[BLYP] ScIrNiIn in F-43m: DOS within ~0.2 eV of E_F = 0.650 states/eV per atom, mean carrier speed at the Fermi energy = 4.436 10⁵ m/s